{"compound": "WSi4C5", "space_group": "#160", "method": "PET-MAD-S 1.6 (machine-learned potential)", "G_Hill [GPa]": 144.4, "E_Hill [GPa]": 355.2, "c11 [GPa]": 429.4, "c12 [GPa]": 119.2, "c13 [GPa]": 95.31, "c33 [GPa]": 495.3}
{"compound": "TaNbO5", "space_group": "Cm", "method": "AM05", "G_Hill [GPa]": 28.76, "E_Hill [GPa]": 76.48, "formation energy referenced to the C2/m phases of Nb2O5 and Ta2O5 [meV atom⁻¹]": 0.291, "Poisson's ratio νH in the Hill approximation": 0.330, "polycrystalline P-wave velocity [km/s]": 4.821, "shear sound speed (polycrystalline) [km/s]": 2.430}